With DFT (LDA), we obtain for TiSi4C5 (Cm) (remark: doubtful: it includes the strain energy of another functional's geometry) a heat of formation of -0.15 eV per atom.
Calculations on Mo2VB2 (No. 127) with DFT (PBEsol) yield a heat of formation of -0.63 eV per atom.
With r2SCAN+D3(BJ), we obtain for ScO (scandium monoxide) (No. 166) a heat of formation of -3.17 eV per atom.
Calculations on Cd2LiAg2Au4 (No. 8) with DFT (LDA) (remark: doubtful: it includes the strain energy of another functional's geometry) yield a heat of formation of -0.21 eV per atom.
Calculations on TaMoW2B2 (Cmmm) with hybrid DFT (HSE06) (remark: doubtful: it includes the strain energy of another functional's geometry) yield a heat of formation of -0.42 eV per atom.
With PET-OMat-S (machine-learned potential), we obtain for AlPtCa (No. 62) a heat of formation of -0.97 eV per atom.
With DFT (LDA), we obtain for InHfSe2 (No. 160) a heat of formation of -0.98 eV per atom.
With MACE-MPA-0 (machine-learned potential), we obtain for Na2KCsTe2 (No. 11) a heat of formation of -1.02 eV per atom.